DFT results

Compound	System	Method	Remark	Core-level C 1s binding-energy shift (relative to C bonded to 2 H, C and Ga in gaseous GaEt3) [eV]
dehydrated amorphous SiO₂ with strained, exposed Si sites and 1.4 free OH/nm²	C atom (in C4H10Ga; bonded to 2 H, C and Ga; one of 2 alike) of reacted GaEt3 (split into C4H10Ga (on O) and C2H5 (on Si)), at a coverage of 0.69/nm²	HSE06 ΔSCF on r2SCAN+rVV10 geometries	not checked against measurements; one small patch, and a learned potential made the glass; the surface is metastable, as it has a lower form; other products may be lower	0.07